First-principles data

r2SCAN gives MgCdZn2O4 (space group I-42m) a largest component of the Pockels tensor of 3.62 pm/V, a largest EO figure of merit n³r of 31.1 pm/V and a largest n³r divided by the dielectric constant along the field of 3.64 pm/V.